Computed values

1. In6AlSb7 (Imm2): r²SCAN computed maximum bandgap in the neighbourhood of the Fermi energy 0.259 eV, computed energy separation between the highest filled and lowest empty states 0.259 eV
2. Ti4MoN4 (I4/m), (100) surface, 9.9 Å film: GGA-PBEsol WF 3.10 eV
3. Nb7AlB6 (P-1, No. 2), dopants far apart: r²SCAN near-Fermi-level density of states (DOS, window half-width ≈ 0.4 eV) 0.246 states/eV per atom
4. cubic BZO, Cs(Ba) defect, substituted fraction x = 1/8: r²SCAN unit-cell edge length a 4.214 Å, average distance from the dopant site to its 12 nearest neighbors 3.076 Å, atomic volume change ΔΩ/Ω_0 0.639 %
5. ZrGeSiN4 (I212121, No. 24), neutral V(N) defect (4-fold site), periodic cell with 28 atoms: HSE06 computed maximum bandgap in the neighbourhood of the Fermi energy 0.846 eV, computed energy separation between the highest filled and lowest empty states 0.783 eV, total spin magnetic moment of the cell 1 μ_B, largest atomic spin magnetic moment 0.073 μ_B
6. Sr4Al2InPbBi8 (Pmm2, No. 25): r²SCAN (remark: doubtful: the cell and its end members may not have kept one structure) energy of mixing ΔE_mix (reference states: Sr2AlInBi4 and Sr2AlPbBi4, both in space group Pmma) -2.053 meV/atom
7. SiCl2 (silicon dichloride) (Pnma, No. 62), neutral Si(i) defect, periodic cell with 24 atoms: LAK computed maximum bandgap in the neighbourhood of the Fermi energy 1.846 eV, computed energy separation between the highest filled and lowest empty states 1.846 eV
8. SnO2 (stannic oxide) (P1, No. 1): HSE06@PBE computed maximum bandgap in the neighbourhood of the Fermi energy 3.972 eV, computed energy separation between the highest filled and lowest empty states 3.972 eV; vs measured: SnO2 (P42/mnm): band gap 3.6 eV (bulk)
9. Sn2Ge3SeTe4 (Imm2), (100) surface, 8.4 Å film: HSE06 valence band maximum below the vacuum level 4.73 eV
10. Sc5GaN6 (C2/m, No. 12), (010) surface plane, 9.4 Å thin film: HSEsol valence band maximum below the vacuum level 4.09 eV
11. Li4SeO5 (C2/c), (001) surface, 15.5 Å film: LDA valence band maximum below the vacuum level 5.65 eV
12. HfPtS2Se2 (P3m1, No. 156), neutral S(Se) defect (next to 3 Hf), periodic cell with 24 atoms: r²SCAN+D3(BJ) computed maximum bandgap in the neighbourhood of the Fermi energy 0.666 eV, computed energy separation between the highest filled and lowest empty states 0.666 eV
13. Ru7IrSi8 (Fmmm, No. 69): GGA-PBEsol (remark: doubtful) near-Fermi-level density of states (DOS, window half-width ≈ 0.4 eV) 0.355 states/eV per atom
14. Fe2Pd8Au, slab cut parallel to the (001) plane, approximately 12 Å thick, indexed in the unit cell of the ordered structure: GGA-PBEsol unit-cell edge length a 3.880 Å, b lattice parameter 13.80 Å, mean nearest-neighbour (NN) spacing 2.601 Å, thickness between the outermost atoms 11.19 Å
15. LiBa2CuP2 (P-6m2, No. 187), Zn(Li) defect, substituted fraction x = 1/4: PBE0 (remark: doubtful: a missing or small moment may come from starting with too little spin, or none) computed energy separation between the highest filled and lowest empty states 0.000 eV, total spin magnetic moment of the cell 0.000 μ_B, largest atomic spin magnetic moment 0.000 μ_B
16. MgRu2Ge2 (I4/mmm, No. 139): MS-B86bl (remark: doubtful: it includes the strain energy of another functional's geometry) formation energy per atom -0.27 eV/atom
17. TiWMn4 (F-43m), Zr substituting for Ti, 1 in 4: r²SCAN+rVV10 energy of substitution 0.61 eV
18. Ba2LaAu (P4mm), Cd substituting for Au, 1 in 8: GGA-PBEsol energy of substitution 0.91 eV
19. Mg6La2Ge3 (P-62m, No. 189), (10-10) surface plane, 21.3 Å thin film: PET-OMAD-S (machine-learned potential) surface formation energy 0.78 J m⁻²
20. Ir5ZnAl4 (P4/mmm, No. 123): r²SCAN+D3(BJ) atomic volume 13.2 A^3/atom
21. AgCu2PS4 (Pmn21), Sb substituting for S (site 1 of 3), 1 in 16: PET-OMat-S (machine-learned potential) energy of substitution 1.69 eV
22. Hf3Ti3C2N4 (P4mm, No. 99), O(N) defect (site 3 of 4), substituted fraction x = 1/16: r²SCAN near-Fermi-level density of states (DOS, window half-width ≈ 0.4 eV) 0.274 states/eV per atom
23. CdTe (cadmium telluride): GGA-PBEsol effective mass of electrons 0.06 mₑ; vs measured: electron mass 0.11 m_e (zincblende, 300 K)
24. Cs2WBr6 (cesium hexabromotungstate(IV)) (Fm-3m, No. 225), (111) surface plane, 12.2 Å thin film: GGA-PBEsol near-Fermi-level density of states (DOS, window half-width ≈ 0.2 eV) 1.301 states/eV per atom
25. Hg2Zn2OF6 (Fd-3m, No. 227), neutral Hg(Zn) defect, 44-atom supercell, referenced to the pure elements: SevenNet-0 (machine-learned potential) formation enthalpy 3.28 eV
26. Cd2Zn2Hg2S3Se3 (Cm, No. 8): Stillinger-Weber (force field) G_VRH 28.12 GPa, Young's modulus (Voigt–Reuss–Hill average) 73.40 GPa, maximum phonon frequency at Γ (simulation cell) 416.8 cm-1, energy of mixing ΔE_mix (reference states: Cd2Hg4S3Se3 and Cd2Zn4S3Se3, both in space group Cm) 7.850 meV/atom, ν (Hill average) 0.305, isotropic aggregate V_P 4.047 km s⁻¹
27. Sr2Zn3InGe4 (P-4m2, No. 115): rSCAN (remark: doubtful: it includes the strain energy of another functional's geometry) formation energy per atom -0.37 eV/atom
28. AgCu4AuSn2 (Amm2, No. 38): r²SCAN unit-cell edge length a 4.403 Å, b lattice parameter 5.910 Å, lattice parameter c 9.663 Å
29. Cs2InCrI6 (Fm-3m, No. 225): r²SCAN+rVV10 (remark: not the ground state) largest atomic spin magnetic moment 3.233 μ_B
30. Ru (ruthenium metal), Li(Ru) defect, substituted fraction x = 1/36: BEEF-vdW near-Fermi-level density of states (DOS, window half-width ≈ 0.4 eV) 0.909 states/eV per atom
31. wolframite-type indium vanadate, Ag(In) defect, substituted fraction x = 1/4: HSE06 computed maximum bandgap in the neighbourhood of the Fermi energy 1.487 eV, computed energy separation between the highest filled and lowest empty states 0.461 eV
32. Mo4SSe2Te5 (P3m1, No. 156), neutral F(i) defect, 36-atom supercell, referenced to the pure elements: r²SCAN+rVV10 formation enthalpy -0.77 eV